Calculated properties

ScRhPtZn (F4̄3m), (110) surface plane, 8.8 Å film; vdW-DF2; work function Φ 4.5 eV
Ga-III (I4/mmm), (100) surface plane, 11.2 Å film; DFT-LDA; work function Φ 4.4 eV [measured: Ga (Cmce): work function = 4.2 eV (metallic)]
Y₃ScAg₂ (P4/mmm), (101) surface plane, 17.0 Å film; HSE06 hybrid DFT; work function Φ 3.4 eV
Zr₂Co₂Au (P4/mbm), (101) surface plane, 10.3 Å film; DFT (PBEsol); work function Φ 3.7 eV
Au₈Sb (I4/mmm), (110) surface plane, 12.6 Å film; rVV10; work function Φ 5.2 eV
TaNi2Al, (110) film, about 13 Å thick, with Pt for the outermost Ni; HSE06 hybrid DFT; work function Φ 4.6 eV
MgNiSi (Pnma), (010) surface, 5.9 Å film; TM; work function Φ 4.3 eV
Zr₂Ta₃Si₄ (P2₁/c), (010) surface plane, 13.6 Å film; DFT (PBEsol); work function Φ 3.7 eV
AgCu9 (C2/m), (100) surface, 12.1 Å film; DFT (PBEsol); work function Φ 4.4 eV
Pt4Au, (101) film, about 10 Å thick ({531} on the underlying cubic axes), with Pd for the outermost Pt; r2SCAN meta-GGA; work function Φ 4.8 eV
HfSHBr, In substituting for Hf in a sheet, 1 in 9; DFT (PBEsol) (remark: doubtful); work function Φ 6.4 eV
Sc₅ZrRh₄ (P4/mmm), (110) surface plane, 6.8 Å film; r2SCAN+SOC; work function Φ 3.9 eV
HfTa₂Nb₂ (R3̄m), (0001) surface plane, 9.5 Å film; r2SCAN meta-GGA; work function Φ 4.0 eV
Sc₂IrCoGa₄ (Amm2), (010) surface plane, 4.1 Å film; DFT (PBEsol); work function Φ 4.3 eV
Pt₄Pd₃ (Immm), (100) surface plane, 4.1 Å film; DFT-LDA; work function Φ 5.2 eV
Au₄Cu₃ (I4/mmm), (100) surface plane, 4.4 Å film; HSE06 hybrid DFT; work function Φ 4.5 eV